Calculated properties

* Sr2Pb2BiAs2Cl3 (Cm, monoclinic): DFT (PBE) (remark: doubtful: the cell and its end members may not have kept one structure) energy of mixing from Sr2Pb2As3Cl3 and Sr2Pb2Bi3Cl3 in the Cm structure -0.461 meV/atom